Computed values

When gaseous ZrPh(OMe)3 (name: trimethoxo(phenyl)zirconium) is calculated with ωB97M-V//ωB97X-D3(BJ) (remark: not checked against measurements), the vertical ionization energy is 8.51 eV and the AIE (cation rearranges) is 7.64 eV.

When gaseous YCl3(NMe3) (name: trichloro(trimethylamine)yttrium) is calculated with B2GP-PLYP-D3(BJ)//ωB97X-D3(BJ) (remark: not checked against measurements), the vertical ionization energy is 10.61 eV, the adiabatic ionization energy (AIE) with the cation as a loose complex of fragments is 9.10 eV, the AEA is 0.25 eV and the vertical detachment energy of the anion is 0.78 eV.

We ran CCSD(T)//ωB97X-D3(BJ) on gaseous HfCl3(OEt) (name: trichloro(ethoxo)hafnium) (remark: not checked against measurements) and found that its vertical ionization energy is 11.32 eV, its adiabatic ionization energy is 10.56 eV, its AEA is 0.60 eV and its vertical detachment energy of the anion is 1.94 eV.

We ran ωB97M-V//ωB97X-D3(BJ) on gaseous Cr(CO)4(SMe2) (name: tetracarbonyl(dimethyl sulfide)chromium) (remark: not checked against measurements; the double hybrid and the other functionals disagree) and found that its vertical ionization energy is 7.07 eV.

When gaseous Fe(CO)4(N2) (name: tetracarbonyl(dinitrogen)iron) is calculated with ωB97M-V//ωB97X-D3(BJ) (remark: not checked against measurements; the double hybrid and the other functionals disagree), the vertical ionization energy is 7.89 eV, the vertical EA is 0.09 eV and the adiabatic electron affinity (AEA) with the anion as a loose complex of fragments is 1.62 eV.

When gaseous TeMePh (name: methyl(phenyl)tellurium) is calculated with r²SCAN-D4//ωB97X-D3(BJ) (remark: not checked against measurements), the vertical ionization energy is 7.30 eV and the adiabatic ionization energy is 7.28 eV.

We ran PBE0-D3(BJ)//ωB97X-D3(BJ) on gaseous PtCpMe3 (name: (cyclopentadienyl)trimethylplatinum) (remark: not checked against measurements) and found that its vertical ionization energy is 7.86 eV, its adiabatic ionization energy is 7.57 eV, its EA_ad (rearranged anion structure) is 0.31 eV and its vertical detachment energy of the rearranged anion is 2.70 eV.

When gaseous P(NCO)3 (name: tris(isocyanato)phosphine) is calculated with CCSD(T)//ωB97X-D3(BJ) (remark: not checked against measurements), the vertical ionization energy is 9.85 eV, the adiabatic ionization energy is 9.11 eV, the AEA is 0.80 eV and the vertical detachment energy of the anion is 3.09 eV.

When gaseous Co(EtCp)H (name: (ethylcyclopentadienyl)hydridocobalt) is calculated with CCSD(T)//ωB97X-D3(BJ) (remark: not checked against measurements), the vertical ionization energy is 8.16 eV, the AIE (cation rearranges) is 7.30 eV, the vertical EA is 0.96 eV, the AEA is 1.14 eV and the vertical detachment energy of the anion is 1.15 eV.

We ran B2GP-PLYP-D3(BJ)//ωB97X-D3(BJ) on gaseous Co(NH2)(iPr-amd) (name: amido(N,N'-diisopropylacetamidinato)cobalt) (remark: not checked against measurements; not a one-electron transition, so may not be a spectrum's first strong band) and found that its vertical ionization energy is 7.46 eV.

When gaseous Fe(C2Me2)(CO)4 (name: (2-butyne)tetracarbonyliron) is calculated with r²SCAN-D4//ωB97X-D3(BJ) (remark: not checked against measurements; the double hybrid and the other functionals disagree; an electronic state is unsure), the vertical ionization energy is 8.01 eV.

We ran r²SCAN-D4//ωB97X-D3(BJ) on gaseous Cu(hfac)2 (name: bis(hexafluoroacetylacetonato)copper) (remark: not checked against measurements) and found that its vertical ionization energy is 9.23 eV, its AEA is 2.72 eV and its vertical detachment energy of the anion is 3.80 eV.